Computed values

compound	space group	system	method	D(E) averaged from about 0.4 eV below to about 0.4 eV above E<sub>F</sub> [states/eV per atom]
Sr<sub>2</sub>TiRuO<sub>6</sub>	P4/mmm, tetragonal	-	PBE	0.375
cubic Laves phase YIr<sub>2</sub>	-	neutral iridium vacancy, 24-atom cell	LDA	0.729
LiPd<sub>2</sub>Sn	Fm-3m, cubic	-	vdW-DF-cx	0.407
TaNb<sub>2</sub>V<sub>3</sub>N<sub>6</sub>	P-6m2, hexagonal	-	revPBE	0.188
TiCu<sub>6</sub>Al	Pmm2, orthorhombic	-	r²SCAN	0.429
Ru	Fm-3m	-	PBEsol	1.061
Pt2Mo-type VNi<sub>2</sub>	Immm, orthorhombic	-	PBE	0.813
LiFe<sub>2</sub>ZnAs<sub>2</sub>	Pmma, orthorhombic	-	PBE	0.582
PtPdGe<sub>2</sub>	Pmn2<sub>1</sub>, orthorhombic	-	PBEsol	0.280
AcH<sub>2</sub>	Fm-3m, cubic	neutral actinium vacancy, 48-atom cell	r2SCAN+D3(BJ)	0.264
δ-MoN	P6<sub>3</sub>mc, hexagonal	vanadium replacing molybdenum (site 2 of 2), 1 in 16	r²SCAN	0.394
YSc<sub>3</sub>B<sub>8</sub>	P6/mmm, hexagonal	-	vdW-DF-C09	0.314
Ti2CN	R-3m	neutral Ti vacancy, under +1.5% of biaxial strain in the (0001) plane ({111} on the underlying cubic axes), 28-atom cell	LDA	0.220
NbSiC<sub>2</sub>	P3m1, trigonal	nitrogen replacing carbon (site 1 of 6), 16.7% N	revTPSS	0.392
Hf5NbC6	P-3m1	Ta substituting for Nb, 1 in 4	r2SCAN+D3(BJ)	0.183
ZrPtSe<sub>3</sub>Te	P3m1, trigonal	neutral zirconium self-interstitial, 24-atom cell	r2SCAN+D3(BJ)	0.455